| compound | symmetry | case | method | remark | result |
|---|---|---|---|---|---|
| Ca3Mg2Al | - | (110) film, about 11 Å thick, with Ba for the outermost Ca | PBEsol | - | work function φ 2.28 eV |
| hexagonal ScSb | No. 194 | neutral interstitial Ar (Ar_{i}), 32-atom cell | HSE06 | - | electronic DOS in a window of about ±0.4 eV centered on the Fermi energy 0.128 states/eV per atom |
| orthorhombic RbNa2AuO2 | No. 58 | (010) facet, 10.1 Å film | HSE06 | - | calculated minimum direct band gap 2.490 eV |
| monoclinic Ag5Al3 | No. 12 | neutral Ag vacancy (V_{Ag}) (site 3 of 3), 24-atom cell, Ag-rich | r²SCAN+SOC | doubtful: it includes the strain energy of another functional's geometry | formation energy E_f 0.65 eV |
| monoclinic Mn2Cl2BrI | No. 8 | neutral Cl vacancy (V_{Cl}) (site 2 of 2), 24-atom cell | HSE06 | doubtful: the cell, or its vacuum, may be too small for this result | calculated largest E_g near the Fermi energy 1.563 eV; calculated highest occupied to lowest unoccupied eigenvalue gap 1.489 eV |
| orthorhombic VNi3 | No. 59 | (100) facet, 6.1 Å film | r2SCAN | - | surface energy 2.44 J/m² |
| tetragonal CrAl4 | No. 87 | - | LDA | - | net magnetic moment μ 0.07 Bohr magnetons per atom |
| monoclinic RuNi4Al5 | No. 12 | (100) facet, 11.8 Å film | MACE-MPA-0 (machine-learned potential) | - | surface energy 1.98 J/m² |
| Pb3Sn3S4TeSe | Cm | - | PBEsol | - | mean Se–neighbor distance (6 nearest neighbors) 3.014 Å; mean Te–neighbor distance (6 nearest neighbors) 3.103 Å |
| A15 V3Pd | - | substitutional Ru impurity at the Pd site (Ru_{Pd}), 1 in 8 | r²SCAN+SOC | - | substitution energy E_sub -0.84 eV |
| monoclinic IrRh2Co4 | No. 12 | substitutional Ag impurity at the Rh site (Ag_{Rh}), 1 in 10 | PBEsol | - | electronic DOS in a window of about ±0.4 eV centered on the Fermi energy 1.393 states/eV per atom; spin polarization near the Fermi level -20.50 %; total spin magnetic moment of the cell 36.33 μB; maximum local spin moment 1.747 μB |
| tetragonal Sr2Zn4GeSi3 | No. 115 | substitutional In impurity at the Si site (In_{Si}) (4-fold site), 1 in 12 | PET-OMat-S (machine-learned potential) | - | substitution energy E_sub -0.17 eV |
| orthorhombic Zr5In | No. 65 | - | MACE-MPA-0 (machine-learned potential) | - | formation energy from the elements -0.15 eV/atom |
| rhombohedral Ga8P3As5 | No. 160 | neutral As vacancy (V_{As}) (site 1 of 5), 48-atom cell, from the pure elements | LDA | doubtful: it includes the strain energy of another functional's geometry | formation energy E_f 3.34 eV |
| tetragonal Hf2CoAl8 | No. 123 | substitutional Ti impurity at the Hf site (Ti_{Hf}), 1 in 8 | BEEF-vdW | - | electronic DOS in a window of about ±0.4 eV centered on the Fermi energy 0.392 states/eV per atom |
| tetragonal ZrPt2Si2 | No. 129 | (100) facet, 3.9 Å film | optPBE-vdW | doubtful: it includes the strain energy of another functional's geometry | surface energy 1.60 J/m² |